{"compound": "SiH/Mo(110) adsorption system", "method": "rev-vdW-DF2", "shortest Si-Mo distance (adsorbate Si, surface Mo) [Å]": 2.46, "d_Si–H of the adsorbed species [Å]": 1.50}